Calculated properties

Within GGA-PBEsol, V3TiO8 (space group Cmmm) is found to have a density of 4.640 g/cm³, a mean distance to the nearest neighbour of 1.903 Å, a lattice constant a of 6.417 Å, a lattice constant b of 6.451 Å, a lattice constant c of 5.684 Å and a mean distance from the Ti site to its 6 nearest neighbours of 1.956 Å. Within MACE-MPA-0 (machine-learned potential), TiSi2O6 (space group C222) (4 GPa) is found to have a volume of 15.4 Å³ per atom. CSi7 (space group P-4m2) was studied in GGA-PBEsol, where its bulk modulus equals 106 GPa. Within GGA-PBE, HgLi6O4 (space group P4_2/nmc) is found to have a density of 4.455 g/cm³, a mean distance to the nearest neighbour of 1.966 Å, a lattice constant a of 6.884 Å, a lattice constant c of 4.818 Å and a mean distance from the Hg site to its 4 nearest neighbours of 2.280 Å. CdPbS2 (space group I4/mcm) was studied in PET-OMat-S (machine-learned potential), where its volume equals 23.2 Å³ per atom. PbAg2GeTe4 (space group Ama2) (-0.8% (001) biaxial strain) was studied in PET-OMat-S (machine-learned potential), where its volume equals 32.3 Å³ per atom. Within GGA-PBE, rhombohedral KNbO3 (space group R3m) (-0.8% biaxial strain in the (0001) plane) is found to have a computed band gap of 2.40 eV. HfTiSr2O6 (space group Amm2) was studied in r²SCAN (remark: doubtful: it includes the strain energy of another functional's geometry), where its formation energy equals -3.59 eV per atom. SnPb6SeTe6 (space group R3m) was studied in PET-OMAD-S (machine-learned potential), where its shear modulus (Hill average) equals 20.75 GPa, its Young's modulus (Hill average) equals 53.33 GPa, its Poisson's ratio (Hill average) equals 0.285, its longitudinal speed of sound in a polycrystal equals 2.921 km/s, its transverse speed of sound in a polycrystal equals 1.601 km/s and its elastic Debye temperature equals 166.8 K. Within MS2, Mn4CuMgO8 (space group F-43m) (remark: doubtful) is found to have a density of states within about 0.4 eV of the Fermi level of 0.480 states/eV per atom and a spin polarisation near the Fermi level of -99.84 %. Within vdW-DF, hcp Zn (+0.75% (11-20) biaxial strain) (remark: without LO-TO splitting) is found to have a highest zone-center phonon of 221 cm⁻¹. In the lab, unstrained Zn (hcp, P63/mmc) shows a highest zone-centre phonon of 4.57 THz (80 K, Γ3+ mode). rhombohedral BaTiO3 (space group R3m) (+3% biaxial strain in the (0001) plane) was studied in GGA-PBE, where its energy relative to the unstrained cell equals 18.05 meV/atom and its mean in-plane stress, positive in tension equals 6.838 GPa. Within r²SCAN, Sb2Se3 (space group P2_1/m) is found to have a density of 5.359 g/cm³, a mean distance to the nearest neighbour of 2.697 Å, a lattice constant a of 6.814 Å, a lattice constant b of 4.023 Å, a lattice constant c of 10.93 Å and a β of the conventional cell of 96.55 °. When Sb2Se3 (orthorhombic, Pnma) is measured, the density is 5.81 g/cm³. Within revPBE, PbZrSr2O6 (space group P4/mmm) is found to have a computed band gap of 0.69 eV. MgCo6Ge6 (space group P6/mmm) was studied in PBE+rVV10L, where its density of states within about 0.4 eV of the Fermi level equals 0.602 states/eV per atom. MoWSiN (space group Pmm2) was studied in r²SCAN+rVV10 (remark: doubtful: it includes the strain energy of another functional's geometry), where its formation energy equals -0.17 eV per atom. Al4Ni3Pt (space group P4/mmm) (+2.4% equibiaxial strain in (001), other strain components zero) was studied in GGA-PBEsol (remark: doubtful: it includes the strain energy of another functional's geometry), where its energy relative to the unstrained cell equals 33.40 meV/atom. AuRbSe (space group Cmcm) (+1.6% (100) biaxial strain) was studied in r²SCAN, where its electron effective mass equals 0.40 electron masses. AlGaInSb3 (space group Cm) was studied in GW (G0W0@PBE), where its computed smallest direct gap equals 0.937 eV. MoW3Se2Te6 (space group Pm) (+1% (001) biaxial strain) was studied in PBE+D3(BJ), where its volume equals 23.7 Å³ per atom. AlZr (space group P4/mmm) was studied in vdW-DF-C09, where its density of states within about 0.2 eV of the Fermi level equals 0.748 states/eV per atom and its mean Fermi velocity equals 4.902 10⁵ m/s. Ni3EuGe2 (space group P6/mmm) was studied in PBE+U, where its computed gap between filled and empty bands at the mesh's k-points, which can be wider than the band gap (0 if under 0.1 eV) equals 0.00 eV. Within GGA-PBEsol, CuCo (space group P4/nmm) is found to have a density of 9.366 g/cm³, a mean distance to the nearest neighbour of 2.429 Å, a lattice constant a of 2.492 Å, a lattice constant c of 6.994 Å and a mean distance from the Co site to its 14 nearest neighbours of 2.601 Å. IrP2 (space group P21/c) was studied in r²SCAN, where its volume equals 15.3 Å³ per atom.